Simulation summary

tetragonal ordered KMgSb<sub>0.75</sub>As<sub>0.25</sub> (I4mm) / GGA-PBEsol (remark: doubtful) / static dielectric constant ε<sub>0</sub> 12.8
Mg2SnSiN4 (P21) / GGA-PBEsol / static dielectric constant ε<sub>0</sub> 9.9
monoclinic ordered Sc<sub>0.6</sub>In<sub>0.4</sub>N (C2/m) / GGA-PBE / static dielectric constant ε<sub>0</sub> 51.6
tetragonal SnHfSi<sub>2</sub>O<sub>8</sub> (I-4m2) / GGA-PBE / static dielectric constant ε<sub>0</sub> 12.4
hexagonal Li<sub>3</sub>P (P6/mmm) / GGA-PBEsol / static dielectric constant ε<sub>0</sub> 8.4
AlBN2 (Pmc21) / GGA-PBEsol / static dielectric constant ε<sub>0</sub> 10.5
rhombohedral TiZrPbSnO<sub>6</sub> (R3m) / GGA-PBEsol / static dielectric constant ε<sub>0</sub> 75.9
orthorhombic ordered In<sub>0.5</sub>Al<sub>0.25</sub>Ga<sub>0.25</sub>P<sub>0.75</sub>As<sub>0.25</sub> (Pmm2) / r²SCAN / static dielectric constant ε<sub>0</sub> 12.0
rhombohedral ordered Ge<sub>1.5</sub>Sn<sub>0.5</sub>SiN<sub>4</sub> (R-3m) / GGA-PBE (remark: doubtful) / static dielectric constant ε<sub>0</sub> 17.3
tetragonal ordered Sn<sub>0.5</sub>Ge<sub>0.5</sub>O<sub>2</sub> (I4<sub>1</sub>md) / GGA-PBEsol (remark: doubtful) / static dielectric constant ε<sub>0</sub> 16.4
trigonal Ga<sub>2</sub>InScO<sub>6</sub> (P-3m1) / GGA-PBEsol / static dielectric constant ε<sub>0</sub> 18.0
cubic Al<sub>3</sub>BP<sub>4</sub> (P-43m) / GGA-PBE / static dielectric constant ε<sub>0</sub> 11.1